Calculated properties

Compound	Space group	Case	experiment	Method	net magnetization [μB per atom]
α-cobalt	P63/mmc, no. 194	-2.4% uniaxial strain along [1-100], other dimensions held	unstrained Co (P63/mmc): saturation moment per atom = 1.8 μB (saturation magnetization)	PBEsol+SOC	1.54
W2VS5Te	P3m1, no. 156	-	-	HSE06+D3(BJ)	0.11